LaCo2Ga9 (P6/mmm) / r²SCAN / maximum ρλ over the transport axes 44.0 ×10⁻¹⁶ Ω m²
Fe5WNb2B2 (P4/mbm) / r²SCAN / magnetic moment per atom 0.00 μB/atom
NpYNa2O6 (P21/c) / r²SCAN / theoretical E_g 1.44 eV
ThPtRa2O6 (Fm-3m) / r²SCAN / volume 16.0 A^3/atom
K2RbCs3H6 (C2/m) / r2SCAN+rVV10 / average Bader charge of Cs 0.75 e / average Bader charge of Rb 0.77 e / average Bader charge of K 0.79 e / average Bader charge of H -0.77 e
Al3PdY3Si2 (P-62m) / r²SCAN / maximum ρλ over the transport axes 31.6 ×10⁻¹⁶ Ω m²
CoMgLa2Sb (P4/mmm) / r2SCAN+rVV10 / Sb 5s electron count per atom (filled states) 1.6 / DOS-weighted average of E − E_F over occupied Sb 5s states -8.93 eV / Sb 5p electron count per atom (filled states) 4.0 / DOS-weighted average of E − E_F over occupied Sb 5p states -2.12 eV
Al4Pd2CaBa (Amm2) / r²SCAN / maximum ρλ over the transport axes 23.7 ×10⁻¹⁶ Ω m²
alpha-sodium monouranate / r²SCAN / average atomic basin volume of sodium from Bader analysis 8.4 Å³ / average atomic basin volume of uranium from Bader analysis 14.9 Å³ / average atomic basin volume of oxygen from Bader analysis 16.3 Å³
PbSnIBr3 (Cmcm) / r2SCAN+rVV10 shifted to the HSE06 gap / refractive index at 589 nm for light polarized along a 2.50 / index of refraction along b at a wavelength of 589 nm 2.41 / refractive index n in the crystallographic c direction at λ = 589 nm 2.48
C20H14OS (P21/m) / r2SCAN+rVV10 / hole effective mass along b 1.9 m_e / effective mass of holes at 8° to the bc-plane normal 5.9 m_e / effective mass of holes at 8° to the c-axis 8.3 m_e
ReNiF6 (P-1) / r2SCAN+U+rVV10 / m_e* (DOS) 7.8 m_e / N_c at 300 K 5.4e+20 per cm³ / energy separation to the next conduction band of the same spin 0.17 eV / valence-band hole effective mass 11 m_e / effective hole mass for density of states calculations 11 m_e / valence band effective density of states N_v at 300 K 9.3e+20 per cm³
TiTaFeRu (P4mm) / r2SCAN+SOC / anisotropy constant K 1.08 MJ/m³ / E_MCA 0.39 meV per magnetic atom / spin magnetization 0.18 T
Co2TiHfSb2 (Pm) / r²SCAN / average atomic basin volume of hafnium from Bader analysis 14.2 Å³ / average atomic basin volume of titanium from Bader analysis 11.0 Å³ / average atomic basin volume of cobalt from Bader analysis 15.6 Å³ / average atomic basin volume of antimony from Bader analysis 24.4 Å³
Li3Tl2 (R-3m) / r²SCAN / Li–Li nearest-neighbor distance 2.77 Å / Li–Tl nearest-neighbor distance 2.84 Å
LuAP (LuAlO3) (P63/mmc) / r²SCAN / Lu 5d electron count per atom (filled states) 1.2 / Lu 5d-band center vs. VBM (occupied states) -3.38 eV / Lu 4f electron count per atom (filled states) 14 / Lu 4f-band center vs. VBM (occupied states) -1.84 eV / Al 3p electron count per atom (filled states) 0.7 / Al 3p-band center vs. VBM (occupied states) -4.09 eV
OsPbO4 (Cmcm) / r²SCAN / formation enthalpy -1.20 eV atom⁻¹
CuLiGeS3 (P21/m) / r2SCAN+rVV10 / volume 19.5 A^3/atom
Cs7O2Br3 (I4/mmm) / HSE06 / theoretical E_g 1.79 eV
Ti4YLa3O14 (R-3m) / r²SCAN / average atomic basin volume of lanthanum from Bader analysis 17.4 Å³ / average atomic basin volume of yttrium from Bader analysis 12.6 Å³ / average atomic basin volume of titanium from Bader analysis 7.0 Å³ / average atomic basin volume of oxygen from Bader analysis 13.2 Å³
Fe2RbCsSe4 (C2) / r2SCAN+rVV10 / volume 30.5 A^3/atom
Ga4Au3Sr2Sb (P-4m2) / r²SCAN / Au 5d electron count per atom (filled states) 9.6 / DOS-weighted average of E − E_F over occupied Au 5d states -5.07 eV / Ga 4s electron count per atom (filled states) 1.4 / DOS-weighted average of E − E_F over occupied Ga 4s states -6.21 eV / Ga 4p electron count per atom (filled states) 2.4 / DOS-weighted average of E − E_F over occupied Ga 4p states -3.12 eV
AgCaSb (Pnma) / r²SCAN / VB1–VB2 splitting 0.26 eV
Mn5Si3-type Zr5Si3 (P63/mcm) / r²SCAN / free-carrier plasma energy without interband screening 2.82 eV / lowest bare plasma energy over all polarisations 2.43 eV / lowest bulk plasmon energy 17.41 eV / solar absorptivity of the opaque material 47 % / luminous transmittance T_lum for a 10 nm thin film 23 % / hyperbolic spectral bandwidth Δ(ħω) 0.00 eV